Hf9C2N8 [P-1] | DFT-r2SCAN | G-modulus 179 GPa | Young's modulus (Y) 433 GPa
LaNi2P2 [I4/mmm] | DFT-r2SCAN | G-modulus 50 GPa | Young's modulus (Y) 129 GPa
trinickel tellurate (Ni3TeO6) [R3] | r2SCAN+U | G-modulus 87 GPa | Young's modulus (Y) 224 GPa
Ti9In4C6 [P6_3/mmc] | DFT-r2SCAN | G-modulus 100 GPa | Young's modulus (Y) 246 GPa
Na7Be8MnSiO4(AsO4)7 [P1] | DFT-r2SCAN | G-modulus 42 GPa | Young's modulus (Y) 105 GPa
Sr2Ag2SeSF2 [P4/nmm] | r2SCAN+rVV10 | G-modulus 32 GPa | Young's modulus (Y) 83 GPa
NaCrTiO4 [Pmmn] | DFT-r2SCAN | G-modulus 46 GPa | Young's modulus (Y) 118 GPa
Rb2BeSiO4 [P63mc] | DFT-r2SCAN | G-modulus 65 GPa | Young's modulus (Y) 161 GPa
SmScAl [I4/mmm] | DFT-r2SCAN | G-modulus 28 GPa | Young's modulus (Y) 70 GPa
K2BiPaO6 [Fm-3m] | DFT-PBEsol | G-modulus 72 GPa | Young's modulus (Y) 182 GPa
Ac6N5F [C2/m] | DFT-PBEsol | G-modulus 55 GPa | Young's modulus (Y) 139 GPa
L12 titanium trialuminide [Pm-3m] | DFT-PBEsol | G-modulus 75 GPa | Young's modulus (Y) 183 GPa [expt.: TiAl3 (tI8, I4/mmm): shear modulus 93 GPa (polycrystal, average of single-crystal constants); TiAl3 (I4/mmm): Young's modulus 215 GPa]
Ra2CeOsO6 [Fm-3m] | DFT-r2SCAN | G-modulus 66 GPa | Young's modulus (Y) 172 GPa
Y3O4F [R-3m] | DFT-r2SCAN | G-modulus 57 GPa | Young's modulus (Y) 152 GPa
LaSc3Ge2 [P4/nmm] | DFT-r2SCAN | G-modulus 47 GPa | Young's modulus (Y) 114 GPa
CuAl2PN4 [I-4] | r2SCAN+rVV10 | G-modulus 124 GPa | Young's modulus (Y) 315 GPa